Computed values

At the DFT-PBEsol level, Bi1 In1 Ni6 Sb1 Sn1 (Pmm2) shows an average DOS within approximately ±0.4 eV of the Fermi level of 0.538 states/eV per atom and an energy relative to the composition-weighted average of Ni$_6$In$_2$BiSb and Ni$_6$Sn$_2$BiSb in their Pmm2 forms of -4.622 meV atom⁻¹.